crystal & space group & case & method & remark & emission width at 300 K (electron capture at charge +1) [eV] \\
\hline
ordered Sc₀.₁₂₅Al₀.₈₇₅N & Cm & substitutional vanadium on the aluminum site, atomically ordered alloy, substitution at the 2a Wyckoff site, 4 neighbouring N atoms, average site–N distance 1.91 Å & HSE06 & this method missed its lab check on levels & 0.69 \\